Calculated properties

## AuAgPt₈ (P2/m, #10)
GGA-PBEsol results
mean separation ⟨d⟩ between silver and its 12 closest neighbors: 2.808 Å
mean separation ⟨d⟩ between gold and its 12 closest neighbors: 2.807 Å

## Zn₃Ag₂CuPd₆ (P-1, #2)
r²SCAN results
mean separation ⟨d⟩ between silver and its 12 closest neighbors: 2.782 Å

## Ag₃CdPt₆ (Pm, #6)
GGA-PBEsol results
mean separation ⟨d⟩ between silver and its 12 closest neighbors: 2.810 Å
mean separation ⟨d⟩ between cadmium and its 12 closest neighbors: 2.809 Å

## AgCdPt₃ (P2/m, #10)
GGA-PBEsol results
mean separation ⟨d⟩ between silver and its 12 closest neighbors: 2.820 Å
mean separation ⟨d⟩ between cadmium and its 12 closest neighbors: 2.820 Å